Calculations on a (110)-oriented surface of Cu4Si (I4/m, No. 87) (slab thickness = 4.0 Å) with DFT-LDA yield an electron work function of 4.3 eV.
Calculations on the (10-10) surface of HfTiGe (P-62m) (6.1 Å film) with GGA-PBEsol yield an electron work function of 4.0 eV.
Calculations on a (100)-oriented surface of MgIr8 (I4/mmm, No. 139) (slab thickness = 8.2 Å) with GGA-PBEsol yield an electron work function of 5.0 eV.
Calculations on a (100)-oriented surface of TaPd2 (Immm, No. 71) (slab thickness = 7.1 Å) with HISS+SOC yield an electron work function of 4.5 eV.
Calculations on a slab model of the (111) surface of La6In2N (thickness ≈ 12 Å, indices referred to the ordered cell, Ga substituted for the outermost In) with HSE03 (remark: doubtful: this k-mesh is coarse for a metal) yield an electron work function of 3.0 eV.
With HSE, we obtain for the (100) surface of BaMnP (P4/nmm) (3.8 Å film) (remark: doubtful) an electron work function of 3.2 eV.
Calculations on a (11-20)-oriented surface of Ce2O2S (P-3m1, No. 164) (slab thickness = 3.9 Å) with GGA-PBEsol yield an electron work function of 2.2 eV.
With GGA-PBEsol, we obtain for a (001)-oriented surface of TaNb2Si6 (C222, No. 21) (slab thickness = 6.6 Å) an electron work function of 4.2 eV.
With r2SCAN+rVV10, we obtain for a (10-11)-oriented surface of Co2Al3 (R-3m, No. 166) (slab thickness = 9.4 Å) an electron work function of 4.3 eV.
With HSE, we obtain for a (001) film of FeAs (about 9 Å thick, with Bi for the outermost As) (remark: doubtful) an electron work function of 4.3 eV.
With r²SCAN, we obtain for a (010)-oriented surface of TaW2Mo (Imm2, No. 44) (slab thickness = 4.5 Å) an electron work function of 4.6 eV.
With DFT-LDA, we obtain for a (010)-oriented surface of Y2ScZr3N6 (C2/m, No. 12) (slab thickness = 9.8 Å) an electron work function of 2.9 eV.
With r2SCAN+rVV10, we obtain for the (110) surface of Y3Pt2Ni (P4/mmm) (12.1 Å film) an electron work function of 3.3 eV.
Calculations on a (110)-oriented surface of Au4Ag5 (I4/mmm, No. 139) (slab thickness = 18.3 Å) with TASK yield an electron work function of 4.2 eV.
With HSE, we obtain for a (100)-oriented surface of Mg3Ag3Zn2 (Immm, No. 71) (slab thickness = 8.3 Å) an electron work function of 3.7 eV.
Calculations on a slab model of the (001) surface of NiSi (thickness ≈ 11 Å, Ir substituted for the outermost Ni) with r²SCAN yield an electron work function of 4.7 eV.